Task: estimate the r²SCAN+rVV10 result for Ac$_2$LaCs$_3$S$_6$ [C2/m, No. 12].
Answer: electric field gradient V$_{zz}$ at La 5.61 ×10²¹ V/m², η$_Q$(La) 0.02, absolute value of eQV_zz/h at the lanthanum nucleus 27.9 MHz, highest La NQR frequency 5.99 MHz, electric field gradient V$_{zz}$ at Ac 16.8 ×10²¹ V/m² and η$_Q$(Ac) 0.01

Task: estimate the r²SCAN result for U2Co3Ge [P63/mmc].
Answer: electric field gradient V$_{zz}$ at Co -2.61 ×10²¹ V/m², η$_Q$(Co) 0.44, absolute value of eQV_zz/h at the cobalt nucleus 26.5 MHz, highest Co NQR frequency 5.57 MHz, electric field gradient V$_{zz}$ at Ge -1.62 ×10²¹ V/m² and η$_Q$(Ge) 0.00

Task: estimate the r²SCAN+rVV10 result for C$_5$H$_6$BiCl$_4$N [Cc, No. 9].
Answer: electric field gradient V$_{zz}$ at N 1.45 ×10²¹ V/m², η$_Q$(N) 0.91, absolute value of eQV_zz/h at the nitrogen nucleus 0.719 MHz, highest N NQR frequency 0.702 MHz, electric field gradient V$_{zz}$ at Bi 18.8 ×10²¹ V/m² and η$_Q$(Bi) 0.38

Q: What does r²SCAN give for Al$_2$Ni$_2$La$_3$ [Pbcm, No. 57]?
A: The electric field gradient V$_{zz}$ at Ni is 8.20 ×10²¹ V/m², the η$_Q$(Ni) is 0.12, the absolute value of eQV_zz/h at the nickel nucleus is 32.1 MHz and the highest Ni NQR frequency is 16.1 MHz.

Task: estimate the r²SCAN result for ZnMnSc$_2$C [P4/mmm, No. 123].
Answer: electric field gradient V$_{zz}$ at Sc -8.86 ×10²¹ V/m², η$_Q$(Sc) 0.13, absolute value of eQV_zz/h at the scandium nucleus 47.2 MHz, highest Sc NQR frequency 10.1 MHz, electric field gradient V$_{zz}$ at Mn -15.6 ×10²¹ V/m² and η$_Q$(Mn) 0.00

Q: What does r²SCAN give for Sc2CoAgGa4 [Amm2]?
A: The electric field gradient V$_{zz}$ at Co is 3.32 ×10²¹ V/m², the η$_Q$(Co) is 0.10, the absolute value of eQV_zz/h at the cobalt nucleus is 33.8 MHz, the highest Co NQR frequency is 7.23 MHz, the electric field gradient V$_{zz}$ at Ag is 5.24 ×10²¹ V/m² and the η$_Q$(Ag) is 0.37.

Q: What does r²SCAN+rVV10 give for Pa$_2$LiK$_3$Se$_6$ [C2/m, No. 12]?
A: The electric field gradient V$_{zz}$ at Li is 0.022 ×10²¹ V/m², the η$_Q$(Li) is 0.21, the absolute value of eQV_zz/h at the lithium nucleus is 0.022 MHz and the highest Li NQR frequency is 0.011 MHz.

Task: estimate the r²SCAN+U result for Na$_2$Mn(SeO$_4$)$_2$·2H$_2$O [P2$_1$/c, No. 14].
Answer: electric field gradient V$_{zz}$ at Na -0.87 ×10²¹ V/m², η$_Q$(Na) 0.45, absolute value of eQV_zz/h at the sodium nucleus 2.19 MHz, highest Na NQR frequency 1.13 MHz, electric field gradient V$_{zz}$ at Mn 2.78 ×10²¹ V/m² and η$_Q$(Mn) 0.74

Task: estimate the r²SCAN+rVV10 result for Mn$_3$Ag$_4$Te$_8$ [R$\bar{3}$m, No. 166].
Answer: electric field gradient V$_{zz}$ at Mn 0.36 ×10²¹ V/m², η$_Q$(Mn) 0.82, absolute value of eQV_zz/h at the manganese nucleus 2.85 MHz and highest Mn NQR frequency 0.775 MHz

Task: estimate the r²SCAN result for Ir$_6$RuMg [P4/mmm, No. 123].
Answer: electric field gradient V$_{zz}$ at Mg 0.30 ×10²¹ V/m², η$_Q$(Mg) 0.00, absolute value of eQV_zz/h at the magnesium nucleus 1.46 MHz, highest Mg NQR frequency 0.439 MHz, electric field gradient V$_{zz}$ at Ru -0.77 ×10²¹ V/m² and η$_Q$(Ru) 0.00

Q: What does r²SCAN give for Ga$_2$Cu$_2$ScCa [P$\bar{3}$m1, No. 164]?
A: The electric field gradient V$_{zz}$ at Ga is 11.5 ×10²¹ V/m², the η$_Q$(Ga) is 0.00, the absolute value of eQV_zz/h at the gallium nucleus is 47.4 MHz and the highest Ga NQR frequency is 23.7 MHz.

Task: estimate the r²SCAN+U result for AlInFeF$_6$ [C2, No. 5].
Answer: electric field gradient V$_{zz}$ at Fe 17.7 ×10²¹ V/m², η$_Q$(Fe) 0.64, electric field gradient V$_{zz}$ at In -2.63 ×10²¹ V/m², η$_Q$(In) 0.17, absolute value of eQV_zz/h at the indium nucleus 49.2 MHz and highest In NQR frequency 8.17 MHz

Task: estimate the r²SCAN+rVV10 result for Y4Sb3Te [Pm-3m].
Answer: electric field gradient V$_{zz}$ at Sb -1.94 ×10²¹ V/m², η$_Q$(Sb) 0.00, absolute value of eQV_zz/h at the antimony nucleus 25.5 MHz, highest Sb NQR frequency 7.64 MHz and electric field gradient V$_{zz}$ at Te 0.00 ×10²¹ V/m²

Q: What does r²SCAN give for rhombohedral KZn3(CO3)4 [R32]?
A: The electric field gradient V$_{zz}$ at K is -2.75 ×10²¹ V/m², the η$_Q$(K) is 0.00, the absolute value of eQV_zz/h at the potassium nucleus is 4.00 MHz, the highest K NQR frequency is 2.00 MHz, the electric field gradient V$_{zz}$ at Zn is 1.98 ×10²¹ V/m² and the η$_Q$(Zn) is 0.20.

Q: What does r²SCAN give for AlMn$_4$Mo [F$\bar{4}$3m, No. 216]?
A: The electric field gradient V$_{zz}$ at Mo is 2.02 ×10²¹ V/m², the η$_Q$(Mo) is 0.14, the absolute value of eQV_zz/h at the molybdenum nucleus is 1.07 MHz, the highest Mo NQR frequency is 0.320 MHz, the electric field gradient V$_{zz}$ at Mn is -2.62 ×10²¹ V/m² and the η$_Q$(Mn) is 0.50.

Task: estimate the r²SCAN result for ZnPdIrTi [I$\bar{4}$m2, No. 119].
Answer: electric field gradient V$_{zz}$ at Ti -0.72 ×10²¹ V/m², η$_Q$(Ti) 0.00, absolute value of eQV_zz/h at the titanium nucleus 4.30 MHz, highest Ti NQR frequency 0.922 MHz, electric field gradient V$_{zz}$ at Pd 4.23 ×10²¹ V/m² and η$_Q$(Pd) 0.00

Q: What does r²SCAN give for ZrYSi$_2$ [Amm2, No. 38]?
A: The electric field gradient V$_{zz}$ at Y is -0.88 ×10²¹ V/m², the η$_Q$(Y) is 0.79, the electric field gradient V$_{zz}$ at Zr is -1.38 ×10²¹ V/m², the η$_Q$(Zr) is 0.85, the absolute value of eQV_zz/h at the zirconium nucleus is 5.86 MHz and the highest Zr NQR frequency is 1.59 MHz.

Q: What does r²SCAN give for Al$_3$ZnCa$_2$ [Cm, No. 8]?
A: The electric field gradient V$_{zz}$ at Zn is 2.90 ×10²¹ V/m², the η$_Q$(Zn) is 0.18, the absolute value of eQV_zz/h at the zinc nucleus is 8.56 MHz and the highest Zn NQR frequency is 2.55 MHz.

Q: What does r²SCAN+U give for CoBaF$_4$ [I4/mcm, No. 140]?
A: The electric field gradient V$_{zz}$ at Ba is 3.55 ×10²¹ V/m², the η$_Q$(Ba) is 0.00, the absolute value of eQV_zz/h at the barium nucleus is 20.3 MHz, the highest Ba NQR frequency is 10.1 MHz, the electric field gradient V$_{zz}$ at Co is -5.62 ×10²¹ V/m² and the η$_Q$(Co) is 0.88.

Task: estimate the r²SCAN result for Rh$_3$GaSr$_8$O$_{16}$ [I$\bar{4}$2m, No. 121].
Answer: electric field gradient V$_{zz}$ at Ga -5.52 ×10²¹ V/m², η$_Q$(Ga) 0.40, absolute value of eQV_zz/h at the gallium nucleus 22.8 MHz and highest Ga NQR frequency 11.7 MHz

Task: estimate the r²SCAN+rVV10 result for YAt$_2$Br [C2/m, No. 12].
Answer: electric field gradient V$_{zz}$ at Y 1.14 ×10²¹ V/m², η$_Q$(Y) 0.69, electric field gradient V$_{zz}$ at At -37.9 ×10²¹ V/m², η$_Q$(At) 0.17, electric field gradient V$_{zz}$ at Br -9.96 ×10²¹ V/m² and η$_Q$(Br) 0.23

Task: estimate the r²SCAN result for Sn$_2$FeNb [I4mm, No. 107].
Answer: electric field gradient V$_{zz}$ at Nb 5.89 ×10²¹ V/m², η$_Q$(Nb) 0.45, absolute value of eQV_zz/h at the niobium nucleus 45.6 MHz, highest Nb NQR frequency 7.46 MHz, electric field gradient V$_{zz}$ at Fe -0.62 ×10²¹ V/m² and η$_Q$(Fe) 0.22

Task: estimate the r²SCAN result for Ga$_3$ZnRh$_4$Sr$_2$ [P$\bar{4}$m2, No. 115].
Answer: electric field gradient V$_{zz}$ at Sr -0.83 ×10²¹ V/m², η$_Q$(Sr) 0.07, absolute value of eQV_zz/h at the strontium nucleus 6.15 MHz, highest Sr NQR frequency 1.02 MHz, electric field gradient V$_{zz}$ at Zn 1.17 ×10²¹ V/m² and η$_Q$(Zn) 0.00

Task: estimate the r²SCAN result for CuNi$_4$Hf [F$\bar{4}$3m, No. 216].
Answer: electric field gradient V$_{zz}$ at Hf 0.00 ×10²¹ V/m², electric field gradient V$_{zz}$ at Ni -1.95 ×10²¹ V/m², η$_Q$(Ni) 0.00, absolute value of eQV_zz/h at the nickel nucleus 7.65 MHz, highest Ni NQR frequency 3.82 MHz and electric field gradient V$_{zz}$ at Cu 0.00 ×10²¹ V/m²